DFT results

GeSi7 (space group P-4m2), -3% biaxial strain in the (001) plane by DFT (PBE) -> a 3.780 Å, unit-cell parameter c 11.25 Å, theoretical density 2.781 g cm⁻³, ⟨d_NN⟩ 2.350 Å, shortest Si–neighbor distance in the first coordination shell 2.343 Å, longest Si bond length in the first coordination shell 2.385 Å
TiMoTe4 (space group Pmn21) by rev-vdW-DF2 -> theoretical bandgap energy 0.00 eV
CdI2-type nickel(IV) oxide, +0.5% biaxial strain in the (0001) plane by DFT-LDA -> total energy per atom referenced to zero strain 0.653 meV per atom, mean in-plane stress (negative in compression) 2.447 GPa
Zr2TiVC4 (space group #47), +3% uniaxial strain along [100] by revPBE -> density of states within about 0.2 eV of the Fermi energy 0.324 states/eV per atom
Na5CoSO2 (space group #123), -1% biaxial strain in the (001) plane by revTPSS -> maximum local spin moment 1.766 μB
NaPF4 (space group #166) by PET-MAD-S 1.6+D3(BJ) (machine-learned potential) -> elastic tensor component C11 64.15 GPa, elastic tensor component C12 104.5 GPa, elastic tensor component C13 44.51 GPa, elastic tensor component C33 83.75 GPa, elastic tensor component C44 31.89 GPa
molybdenum mononitride (space group #194) by PET-OMat-S (machine-learned potential) -> elastic tensor component C44 215.8 GPa
ScPb2TaO6 (space group #25) by DFT-LDA -> effective mass of electrons 0.32 m_e
TaMoSe4 (space group #187), +3% biaxial strain in the (0001) plane by PBE+D3(BJ) (remark: without LO-TO splitting) -> highest phonon wavenumber at q = 0 (without LO–TO splitting) 318 cm^-1
TiIr3Al8 (space group Cmmm) by SCAN (remark: doubtful: it includes the strain energy of another functional's geometry) -> formation energy per atom -0.62 eV per atom
lithium metaaluminate (space group #92), +1.6% biaxial strain in the (001) plane by DFT (PBEsol) -> frequency of the lowest Γ-point optical mode (negative values denote imaginary frequencies) 122.0 cm^-1, ε_∞ (isotropic average) 2.771, orientationally averaged refractive index in the long-wavelength limit 1.665, signed birefringence (n_ε − n_ω) -0.023; vs measured: unstrained LiAlO2 (γ, P41212): refractive index = 1.6014 (single crystal, at 633 nm, along c)
YHF (space group #216), at 12 GPa by DFT-LDA (remark: doubtful) -> frequency of the lowest Γ-point optical mode (negative values denote imaginary frequencies) 386.4 cm^-1
ordered BaZr0.5Ti0.5O3 (space group #123), +1.5% biaxial strain in the (110) plane by rigid-ion Morse (force field) -> total energy per atom referenced to zero strain 5.440 meV per atom, mean in-plane stress (negative in compression) 4.091 GPa
copper germanium selenide (space group #9) by DFT (PBEsol) -> ΔE relative to the Imm2 configuration 1.560 meV per atom
MgZn6O7 (space group #12), +2.4% uniaxial strain along [010], other dimensions held by DFT (PBEsol) -> effective mass of electrons 0.19 m_e
Ir2Pb2O7 (space group #227) by DFT (PBEsol) -> a 10.27 Å, theoretical density 11.18 g cm⁻³, ⟨d_NN⟩ 2.053 Å, shortest Pb–neighbor distance in the first coordination shell 2.223 Å, longest Pb bond length in the first coordination shell 2.223 Å
ordered Al0.5In0.5N (space group #8), +0.75% biaxial strain in the (001) plane by DFT (PBEsol) -> direction-averaged hole mass m_h (harmonic mean) 0.377 m_e, total energy per atom referenced to zero strain 1.225 meV per atom, mean in-plane stress (negative in compression) 2.035 GPa
Al4AsPSb2 (space group Pm) by DFT (PBE) (remark: without LO-TO splitting) -> highest phonon wavenumber at q = 0 (without LO–TO splitting) 393 cm^-1
TiWO5 (space group #107), on the lattice of HfWO5 by DFT (PBEsol) (remark: doubtful) -> direction-averaged hole mass m_h (harmonic mean) 1.505 m_e
Dy5Ni2Sb (space group #140) by DFT (PBE) -> a 7.642 Å, unit-cell parameter c 13.29 Å
LuTiO2S (space group P4/mmm) by DFT (PBE) -> theoretical density 6.630 g cm⁻³, ⟨d_NN⟩ 2.184 Å, a 3.851 Å, unit-cell parameter c 4.846 Å, mean Lu-site bond distance (CN = 12) 2.971 Å
ordered Sn0.2Ge0.8 (space group #119) by DFT (PBE) -> mean atomic volume 26.3 Å³ per atom
Tl2InI3 (space group #65), at 4.5 GPa by LAK -> direction-averaged hole mass m_h (harmonic mean) 0.276 m_e
Al7PAs5Sb (space group #8), on the lattice of Ga7PAs5Sb by DFT (PBEsol) -> ⟨d_NN⟩ 2.445 Å, mean Al-site bond distance (CN = 4) 2.468 Å